Simulation summary

Ti2Se2STe (P3m1), at 4 GPa by PBE+D3(BJ) => change in volume -7.534 %
tetragonal BaO₂PbS (P4/mmm), 4.5 GPa by GGA-PBE => change in volume -5.524 %
tetragonal AlGaSe₄Zn (I4̄), 0.5 GPa by r²SCAN => change in volume -1.098 %
tetragonal Br₂GeIRb (P4/mmm), 2 GPa by GGA-PBE => change in volume -7.741 %
trigonal AlO₃Y (P3m1), 2 GPa by GGA-PBEsol => change in volume -2.334 %
hexagonal Al₆CuIr (P6̄m2), 5 GPa by GGA-PBE => change in volume -4.019 %
delafossite CoO₂Pd, 6 GPa by GGA-PBE => change in volume -2.824 %
LaAgO2 (R-3m), at 10 GPa by GGA-PBEsol => change in volume -7.921 %
trigonal HfO₆Zr₂ (P3̄m1), 10 GPa by GGA-PBE => change in volume -3.778 %
Ga3Al3N4Sb2 (P3m1), at 2 GPa by rev-vdW-DF2 => change in volume -3.028 %
trigonal Mg₂SSe (P3m1), 6 GPa by GGA-PBE => change in volume -9.399 %
rhombohedral C₃Ge₄Si₄Sn₃ (R3m), 4 GPa by r2SCAN+rVV10 => change in volume -5.292 %
trigonal AlInN₂ (P3m1), 6 GPa by GGA-PBE => change in volume -3.590 %
hexagonal AlCoN₂Ti₄ (P6̄m2), 3 GPa by r²SCAN => change in volume -1.557 %
wurtzite CdS (P6₃mc), 3 GPa by GGA-PBE => change in volume -4.880 %
alpha-LiAlO2 (R-3m), at 12 GPa by GGA-PBE => change in volume -7.211 %